Formula & Case & Functional & Result \\
\hline
aqueous [In(C4H3O4)(OH)(H2O)4]⁺ & octahedral, singlet, ligand bound by 1 carboxyl O, protonated at carboxyl O; ligand, in any protonation state: maleate & ωB97M-V/SMD//B3LYP-D4 with no outer waters & net atomic charge of indium from intrinsic atomic orbitals 1.62 e; intrinsic atomic orbital charge on the maleate ligand -0.55 e; average IAO charge per water ligand 0.13 e; IAO fragment charge of the hydroxido ligand -0.60 e; max q$_{IAO}$(H) 0.440 e \\
aqueous [In(HO2)(H2O)5]²⁺ & octahedral, singlet, ligand bound by 1 O, protonated at O; ligand, in any protonation state: peroxide & ωB97M-V/SMD//B3LYP-D4 with no outer waters & net atomic charge of indium from intrinsic atomic orbitals 1.70 e; net charge on the HO$_2$ ligand from IAO population analysis -0.59 e; average IAO charge per water ligand 0.18 e; max q$_{IAO}$(H) 0.448 e \\